DFT results

| crystal | space group | case | method | remark | defect formation enthalpy ΔHf [eV] |
|---|---|---|---|---|---|
| CaPt3B | P-31m | neutral interstitial calcium, 30-site supercell, all Δμ = 0 relative to the elemental phases | DFT-r2SCAN | doubtful | 4.13 |
| Ti2MoPd | Fm-3m | neutral Pd vacancy, 32-atom cell, from the pure elements | DFT-HSE06 | doubtful: it includes the strain energy of another functional's geometry | 4.00 |
| Sn3PtS8 | R-3m | neutral Pt-on-S antisite (next to 3 Sn), 24-atom cell, from the pure elements | GAM | doubtful: it includes the strain energy of another functional's geometry | 1.16 |
| ordered Sn0.75Ge0.25O2 | C222 | neutral tin-site vacancy (site 1 of 2), 36-site supercell, all Δμ = 0 relative to the elemental phases | TPSS | doubtful: it includes the strain energy of another functional's geometry | 11.47 |